Simulation summary

[MACE-MPA-0 (machine-learned potential)] BaZrNi8Sn2 [No. 65]: lowest optical phonon at the zone centre (negative if imaginary) = -43.50 cm⁻¹